Calculated properties

r2SCAN+rVV10 gives SnPbGe2Se4 (space group Pm) an E_f of -0.4 eV per atom.
PBE gives Pb3SnSe4 (space group #221) an E_f of -0.5 eV per atom.
rev-vdW-DF2 predicts that WMoSe2Te2 (space group P-6m2) has an E_f of -0.3 eV per atom.
PBE gives Zn3Pd4La2Ge3 (space group #191) (remark: doubtful: it includes the strain energy of another functional's geometry) an E_f of -0.6 eV per atom.
r²SCAN gives Ir2Co2C (space group #123) (remark: doubtful: it includes the strain energy of another functional's geometry) an E_f of 0.4 eV per atom.
r2SCAN+D3(BJ)-ATM gives SnGe2S3Se3 (space group #157) an E_f of -0.3 eV per atom.
PBEsol predicts that Cd3SSe2 (space group #164) has an E_f of -0.5 eV per atom.
PBE gives BiNa4Sb3Se8 (space group #166) an E_f of -0.7 eV per atom.
r²SCAN gives Sn3SSe5 (space group #146) (remark: doubtful: it includes the strain energy of another functional's geometry) an E_f of -0.4 eV per atom.
WC gives a 2D form of ordered W0.5Mo0.5Te2 (space group #51) (1-layer-thick film) (remark: doubtful: it includes the strain energy of another functional's geometry) an E_f of -0.1 eV per atom.
PBE gives a sheet of Ti2Sn2TeS3Se4 an E_f of -0.7 eV per atom.
r²SCAN gives Hf3Mg2O8 (space group #186) an E_f of -3.5 eV per atom.